Simulation summary

Crystal, Symmetry, Case, Theory, Remark, Result, measured
CaZnW2O8 (calcium zinc tungsten oxide), #82, -, r2SCAN-L, doubtful: the cell and its end members may not have kept one structure, energy of mixing from CaWO4 and ZnWO4 in the I41/a structure 29.26 meV/atom, -
Na3BiS4 (sodium bismuth sulfide), #121, -, PET-OMAD-S (machine-learned potential), without LO-TO splitting, highest zone-center phonon frequency 321 cm-1, -
intermetallic PtCu4, #87, -, EAM (force field), -, lowest optical phonon at the zone centre (negative if imaginary) 130.8 cm⁻¹, -
Ga5AlP3N3, #156, -, PET-MAD-S 1.6 (machine-learned potential), without LO-TO splitting, highest zone-center phonon frequency 657 cm-1, -
LiY2AuO2Te2, #115, -, HSE06, -, calculated band gap 1.39 eV, -
La2Cu2Al5Ga, Amm2, -, r2SCAN, -, formation energy -0.56 eV/atom, -
TaRh, P4/mmm, on the lattice of VRh, r2SCAN, -, mean distance to the nearest neighbour 2.642 Å; mean distance from the Ta site to its 12 nearest neighbours 2.668 Å, -
intermetallic ZrAuAl, #186, constrained to the ZrAuGa lattice, r2SCAN-L, -, density of states within about 0.2 eV of the Fermi level 0.293 states/eV per atom, -
zinc-blende CdTe, F-43m, -, DD-RSH-CAM, -, calculated band gap 1.56 eV, band gap = 1.5 eV (bulk)
K2InGaS4 (potassium indium gallium sulfide), #82, -, PBEsol, -, static dielectric constant 10.5, -
Au2SnSb (gold tin antimonide), #166, -1.5% (11-20) biaxial strain, HSE06, -, density of states within about 0.2 eV of the Fermi level 0.396 states/eV per atom; mean Fermi velocity 11.21 10⁵ m/s, -
Cu3Sc3SiSe8, #81, -3.6% (001) biaxial strain, r2SCAN, -, lowest optical phonon at the zone centre (negative if imaginary) 29.01 cm⁻¹, -
BeCuAgSnTe4, I-4, -, PBEsol, -, density of states within about 0.4 eV of the Fermi level 0.253 states/eV per atom; shear modulus (Hill average) 19.60 GPa; Young's modulus (Hill average) 52.27 GPa; highest zone-centre vibration of the computed cell 463.7 cm⁻¹; energy of mixing from BeCu2SnTe4 and BeAg2SnTe4 in the I-42m structure 1.245 meV/atom; Poisson's ratio (Hill average) 0.333, -
CdSnSe2 (cadmium tin selenide), #123, constrained to the PbSnSe2 lattice, SevenNet-l3i5 (machine-learned potential), without LO-TO splitting, highest zone-center phonon frequency 90 cm-1, -
Hg3As2BrCl, P1, -, vdW-DF3-opt2, -, volume 29.4 Å³/atom, -
MgZnS2, R3m, -, PET-OMAD-S (machine-learned potential), -, mean lattice thermal conductivity at 300 K 15.00 W/(m K); lattice thermal conductivity across the c axis at 300 K 16.35 W/(m K); lattice thermal conductivity along the c axis at 300 K 12.29 W/(m K); mean lattice thermal conductivity at 300 K with a single isotope of each element 15.59 W/(m K), -
ZrSe2S6, #12, -, rVV10, without LO-TO splitting, highest zone-center phonon frequency 321 cm-1, -
In6AsP2Sb3, #12, -, HSE06, -, volume 24.6 Å³/atom, -
BaMgGeSe4, #125, -, r2SCAN+SOC, -, calculated band gap 1.98 eV, -
La2HfO5, C2/c, -, PBEsol, -, lowest optical phonon at the zone centre (negative if imaginary) 88.68 cm⁻¹; mean electronic relative permittivity 4.722; long-wavelength refractive index (mean over directions) 2.173, -
Ga2O3, R3m, -, PBEsol, without LO-TO splitting, highest zone-center phonon frequency 699 cm-1, "Ga2O3 (β, C2/m): highest zone-centre phonon = 766.7 cm⁻¹ (298 K, Ag(10), highest Raman-active mode)"
ZnHgTe2 (zinc mercury telluride), #156, -3% (11-20) biaxial strain, PBEsol, doubtful: the gap is so narrow that the bands may be crossed or inverted, calculated band gap 0.03 eV, -
CsPbTlCl6 (cesium lead thallium chloride), #149, -, PBEsol, -, volume 37.0 Å³/atom, -
InAl2GaAsSb3, Pm, -, HSE06, -, calculated band gap 0.77 eV, -
ZnSiN2, #166, under uniaxial strain of +1% in the [0001] direction, r2SCAN, -, "energy relative to the unstrained cell 1.371 meV/atom; uniaxial stress, positive in tension 5.048 GPa", -
ZnCo2Ga, Fm-3m, -, PBEsol+DMFT, -, calculated band gap 0.00 eV, -
Cd5SSeTe3, R3m, +1.6% uniaxial strain along [0001], PET-OMAD-S (machine-learned potential), -, volume 31.2 Å³/atom, -
InGa4P5 (indium gallium phosphide), #119, -, r2SCAN+SOC, -, volume 21.3 Å³/atom, -
ScPt2Zn, I4/mmm, "-2.25% uniaxial strain along [100], other dimensions held", MACE-MPA-0 (machine-learned potential), without LO-TO splitting, highest zone-center phonon frequency 262 cm-1, -
Sc2ZnIn, P4/mmm, +4.5% shear strain between [100] and [001], PBEsol, without LO-TO splitting, highest zone-center phonon frequency 229 cm-1, -
CuNbO3 (copper niobium oxide), #12, +2% (001) biaxial strain, PBEsol, without LO-TO splitting, highest zone-center phonon frequency 886 cm-1, -
intermetallic NbInSn, #63, -, PBEsol, without LO-TO splitting, highest zone-center phonon frequency 220 cm-1, -